- C$_{10}$H$_{10}$O$_{2}$S$_{2}$ in C2/c, no. 15, (010) in-plane biaxial strain of +1.5%, no out-of-plane cell relaxation: r2SCAN+rVV10 (remark: doubtful) directionally averaged hole effective mass (harmonic mean) 3.497 m_e
- Ba$_{3}$O$_{7}$Ti$_{2}$ in Imm2, no. 44, -3% biaxial strain parallel to (010): PBEsol (remark: doubtful: two programs disagree under PBEsol) directionally averaged hole effective mass (harmonic mean) 0.741 m_e
- Ge$_{7}$S$_{2}$Se$_{2}$Te$_{3}$ in R$\bar{3}$m, no. 166: r²SCAN (remark: doubtful: the gap is so narrow that the bands may be inverted) directionally averaged hole effective mass (harmonic mean) 0.022 m_e
- I$_{2}$S$_{2}$Zr in P$\bar{1}$, no. 2: r2SCAN+D3(BJ) directionally averaged hole effective mass (harmonic mean) 1.488 m_e
- CdS$_{2}$Zn in P3m1, no. 156, +1% biaxial strain parallel to (0001): LDA directionally averaged hole effective mass (harmonic mean) 0.427 m_e, strain energy 1.510 meV atom⁻¹, mean in-plane normal stress in the tension-positive convention 1.122 GPa
- α-AlF$_{3}$ in R$\bar{3}$c, no. 167: PBEsol (remark: doubtful) directionally averaged hole effective mass (harmonic mean) 3.566 m_e
- beta-acetonitrile (C$_{2}$H$_{3}$N): GLLB-SC directionally averaged hole effective mass (harmonic mean) 2.335 m_e
- Al$_{4}$As$_{6}$BIn in Cm, no. 8: LDA (remark: doubtful: the gap is so narrow that the bands may be inverted) directionally averaged hole effective mass (harmonic mean) 0.158 m_e
- NbSeSH in R3m, -3% uniaxial strain along [11-20]: r²SCAN directionally averaged hole effective mass (harmonic mean) 0.703 m_e
- Al2TeS4 in C2/m, +3% shear strain between [010] and [100]: rev-vdW-DF2 directionally averaged hole effective mass (harmonic mean) 0.839 m_e, strain energy 0.522 meV atom⁻¹, shear stress component 0.240 GPa
- CaO$_{3}$Se in P2$_{1}$/c, no. 14, -1.5% biaxial strain parallel to (010): r²SCAN directionally averaged hole effective mass (harmonic mean) 3.747 m_e, strain energy 3.162 meV atom⁻¹, mean in-plane normal stress in the tension-positive convention -2.090 GPa
- AlHO$_{5}$Se in C2/c, no. 15: HSE06 (remark: doubtful) directionally averaged hole effective mass (harmonic mean) 2.762 m_e
- BiBrClO$_{4}$SbSr$_{2}$ in Pm, no. 6, under 2 GPa pressure: WC directionally averaged hole effective mass (harmonic mean) 1.387 m_e
- As$_{3}$Mg$_{4}$Rb in P4/mmm, no. 123, keeping the RbMg$_{4}$Sb$_{3}$ lattice: r²SCAN directionally averaged hole effective mass (harmonic mean) 0.801 m_e
- Br$_{3}$Cl$_{4}$Cs$_{4}$ISn$_{2}$ in Amm2, no. 38: vdW-DF-C09 directionally averaged hole effective mass (harmonic mean) 0.243 m_e
- Sb2TeO6 in Ccce: TASK directionally averaged hole effective mass (harmonic mean) 1.437 m_e, median optical transition energy 6.941 eV